Calculated properties

Task: estimate the mBEEF result for rhombohedral Ba1 Ca3 Cu2 Pt6 in R3m, No. 160 (remark: doubtful: it includes the strain energy of another functional's geometry).
Answer: enthalpy of formation -0.8 eV atom⁻¹

Task: estimate the DFT-PBEsol result for monoclinic Ge5 Sn1 Ta3 in C2, No. 5.
Answer: enthalpy of formation -0.2 eV atom⁻¹

Q: What does MACE-MPA-0+D3(BJ) (machine-learned potential) give for Zn4ScGaO7 in P63/mmc?
A: The enthalpy of formation is -2.1 eV atom⁻¹.

Q: What does MACE-MPA-0+D3(BJ) (machine-learned potential) give for Cu2MgGeTe4 in I-4?
A: The enthalpy of formation is -0.2 eV atom⁻¹.

Q: What does DFT-r2SCAN give for ZrPdCuTl in F-43m?
A: The enthalpy of formation is -0.3 eV atom⁻¹.

Task: estimate the SevenNet-l3i5 (machine-learned potential) result for TaSn3S5Te3 in P3m1 (remark: doubtful: it includes the strain energy of another functional's geometry).
Answer: enthalpy of formation -0.3 eV atom⁻¹

Q: What does DFT-r2SCAN give for rhombohedral F4 H1 K5 in R-3m, No. 166?
A: The enthalpy of formation is -2.4 eV atom⁻¹.

Q: What does DFT-PBEsol give for hexagonal In1 Lu3 N2 in P6₃/mmc, No. 194?
A: The enthalpy of formation is -1.5 eV atom⁻¹.

Task: estimate the DFT-PBEsol result for tetragonal In2 Sn1 Zr5 in I4/mmm, No. 139.
Answer: enthalpy of formation -0.4 eV atom⁻¹

Q: What does PET-OMat-S (machine-learned potential) give for rhombohedral Fe4 Ga3 Zn1 in R-3m, No. 166?
A: The enthalpy of formation is 0.0 eV atom⁻¹.

Q: What does DFT-PBEsol give for tetragonal Ag3 Zr1 in P4/nmm, No. 129?
A: The enthalpy of formation is 0.0 eV atom⁻¹.

Task: estimate the DFT-PBEsol result for trigonal Cd1 Cl6 Rb1 Sb1 in P312, No. 149.
Answer: enthalpy of formation -1.2 eV atom⁻¹